First-principles data

1. tetragonal CoSn2 in I4/mcm, tetragonal, substitutional Cr impurity at the Co site, 1 in 8: DFT (PBEsol) substitution energy 0.81 eV
2. tetragonal Ag5Sc in P4/mmm, tetragonal, substitutional Zn impurity at the Ag site (next to 9 Ag and 1 Sc), 1 in 20: optB88-vdW (remark: doubtful: it includes the strain energy of another functional's geometry) substitution energy -0.09 eV
3. Bi3AsS6 in Cmc21, Se substituting for S (next to 1 As and 3 Bi), 1 in 24: BLYP (remark: doubtful: it includes the strain energy of another functional's geometry) substitution energy -0.22 eV
4. 2H-ScCuO2 in P63/mmc, Ir substituting for Cu, 1 in 8: vdW-DF-cx (remark: doubtful: it includes the strain energy of another functional's geometry) substitution energy 3.03 eV
5. Sr2CaNAs in Imma, P substituting for As, 1 in 8: r2SCAN meta-GGA substitution energy 0.36 eV
6. O4SiZn2-II, substitutional vanadium impurity at the Si site, 1 in 4: r2SCAN meta-GGA substitution energy 1.80 eV
7. monoclinic BaCa2CuSr in P2/m, monoclinic, substitutional La impurity at the Ba site, 1 in 6: r2SCAN meta-GGA (remark: doubtful: it includes the strain energy of another functional's geometry) substitution energy 0.63 eV
8. monoclinic Ge3SiSn in Cm, monoclinic, substitutional N impurity at the Ge site (site 1 of 6), 1 in 18: PBEsol+D3 (remark: doubtful: it includes the strain energy of another functional's geometry) substitution energy 0.81 eV
9. orthorhombic AsSe3Y4 in Cmmm, orthorhombic, substitutional I impurity at the Se site (site 1 of 2), 1 in 12: r2SCAN meta-GGA substitution energy 2.49 eV
10. tetragonal NbO6Pb2Ti in P4/mmm, tetragonal, substitutional Sb impurity at the Pb site, 1 in 8: DFT-LDA (remark: doubtful: it includes the strain energy of another functional's geometry) substitution energy 1.78 eV
11. alpha-BiFeO3, substitutional Ta impurity at the Fe site, 1 in 6: DFT (PBEsol) (remark: doubtful: the cell isn't fully relaxed) substitution energy -3.75 eV
12. tetragonal Ga3HfRh4 in P4/mmm, tetragonal, substitutional Zn impurity at the Ga site (site 2 of 3), 1 in 12: SOGGA (remark: doubtful: it includes the strain energy of another functional's geometry) substitution energy 0.19 eV
13. rhombohedral N2TaY in R-3m, rhombohedral, substitutional Lu impurity at the Y site, 1 in 7: r2SCAN meta-GGA substitution energy -0.12 eV
14. orthorhombic In4P3Sb in Pmm2, orthorhombic, substitutional Pb impurity at the In site (next to 2 P and 2 Sb), 1 in 16: r2SCAN meta-GGA substitution energy 1.35 eV
15. tetragonal Ba2BiCa2SSb in I4mm, tetragonal, substitutional Se impurity at the S site, 1 in 5: HSE06 hybrid DFT substitution energy 0.70 eV
16. tetragonal Ge2LaPdZn in I-4m2, tetragonal, substitutional In impurity at the Zn site, 1 in 5: PET-OMat-S (machine-learned potential) substitution energy 0.59 eV
17. monoclinic AgAuS4 in P2/c, monoclinic, substitutional As impurity at the S site (site 1 of 2), 1 in 16: optB88-vdW (remark: doubtful: it includes the strain energy of another functional's geometry) substitution energy 0.64 eV
18. Cr3Ge in Pm-3n, Pt substituting for Ge, 1 in 8: HSE06 hybrid DFT substitution energy 0.82 eV
19. monoclinic BiIn3Se6 in P2_1/m, monoclinic, substitutional Hf impurity at the Bi site, 1 in 4: HSE06+D3(BJ) substitution energy -2.15 eV
20. tetragonal CaLaP2Pd5 in P4/mmm, tetragonal, substitutional Ba impurity at the Ca site, 1 in 4: DFT (PBEsol) substitution energy 1.33 eV
21. rhombohedral Mg4N8Nb3Zr in R-3m, rhombohedral, substitutional W impurity at the Nb site, 1 in 6: SG4 (remark: doubtful: it includes the strain energy of another functional's geometry) substitution energy 1.79 eV
22. monoclinic MgZn4 in C2/m, monoclinic, substitutional In impurity at the Zn site (site 1 of 2), 1 in 24: MACE-MPA-0 (machine-learned potential) substitution energy 0.27 eV
23. cubic Cu4IrNb in F-43m, cubic, substitutional Pd impurity at the Cu site, 1 in 16: r2SCAN meta-GGA substitution energy 0.30 eV
24. monoclinic Al2In3P3Sb2 in Cm, monoclinic, substitutional Si impurity at the P site (site 3 of 3), 1 in 9: HSE06 hybrid DFT (remark: doubtful: it includes the strain energy of another functional's geometry) substitution energy 1.94 eV